DFT results

We ran MACE-MPA-0 (machine-learned potential) on FeMn2Ni9 in Cmmm (+1% (001) biaxial strain) and found that its energy relative to the unstrained structure is 1.971 meV atom⁻¹ and its direction-averaged in-plane stress σip (positive for tension) is 2.705 GPa.

When ordered W0.5Mo0.5O3 in P4cc (+0.5% (001) biaxial strain) is calculated with DFT-LDA (remark: doubtful), the directionally averaged hole effective mass (harmonic mean) is 1.817 mₑ.

We ran MACE-MPA-0 (machine-learned potential) on ScCu2InO4 in C2/m and found that its bulk modulus B0 is 118 GPa.

When AlZn2Zr in P4/mmm is calculated with MACE-MPA-0 (machine-learned potential), the average volume per atom is 16.8 Å³ per atom.

When rock-salt HNa is calculated with GGA-PBE, the computed lowest direct band-gap energy E_dir is 4.616 eV.

We ran GGA-PBEsol on TiPd3Al2 in P-3m1 (on the lattice of TiNi3Al2) and found that its electronic DOS in a window of about ±0.2 eV centered on the Fermi energy is 0.332 states/eV per atom.

We ran GGA-PBEsol on NaO2Sb in P4mm (-2% (110) biaxial strain) (remark: doubtful) and found that its computed lowest direct band-gap energy E_dir is 1.240 eV.

We ran r²SCAN on AgErSn in F-43m and found that its magnetic moment per atom is 0.96 Bohr magnetons per atom.

We ran GGA-PBEsol on half-Heusler CoNbSb (+2.4% (001) biaxial strain) and found that its ρ is 8.595 g/cm³, its nearest-neighbor distance averaged over all atoms is 2.581 Å, its min. Co–1NN distance is 2.581 Å, its longest center-to-vertex distance in the Co coordination polyhedron is 2.581 Å and its (001) out-of-plane strain is -1.767 %. In the lab, unstrained CoNbSb (half-Heusler, F-43m) shows a density of 8.853 g/cm³ (polycrystal, from lattice constant, hot pressed at 1000 C, X-ray density).

When B2GaN2P in P3m1 (external pressure of 10 GPa) is calculated with PET-OMat-S (machine-learned potential) (remark: without LO-TO splitting), the top zone-centre optical mode is 1116 cm-1.

When Cl2Cs2F4Si in I4/mmm (+0.5% (110) biaxial strain) is calculated with GGA-PBEsol, the directionally averaged hole effective mass (harmonic mean) is 2.043 mₑ, the energy relative to the unstrained structure is -0.091 meV atom⁻¹ and the direction-averaged in-plane stress σip (positive for tension) is 0.086 GPa.

We ran HSE on LuO8ScTa2 in P2 and found that its computed band gap Eg is 5.67 eV.